Computed values

Compound	Symmetry	Functional	Result
Ag2Ga2Mg	I4/mmm	r2SCAN meta-GGA	states at the Fermi level per eV per atom of its element (Ag 4d) 0.059; states at the Fermi level per eV per atom of its element (Ga 4s) 0.077; states at the Fermi level per eV per atom of its element (Ga 4p) 0.46
CuNi5Zn6	Cmmm	r2SCAN meta-GGA	states at the Fermi level per eV per atom of its element (Ni 3d) 0.65; states at the Fermi level per eV per atom of its element (Cu 3d) 0.098; states at the Fermi level per eV per atom of its element (Zn 3d) 0.011
Ca3Sn5Zn6	Pmmn	r2SCAN meta-GGA	states at the Fermi level per eV per atom of its element (Ca 3d) 0.30; states at the Fermi level per eV per atom of its element (Zn 3d) 0.010; states at the Fermi level per eV per atom of its element (Sn 5s) 0.027; states at the Fermi level per eV per atom of its element (Sn 5p) 0.39
Cr3Ir7	C2/m	r2SCAN meta-GGA	states at the Fermi level per eV per atom of its element (Cr 3d) 0.62; states at the Fermi level per eV per atom of its element (Ir 5d) 0.57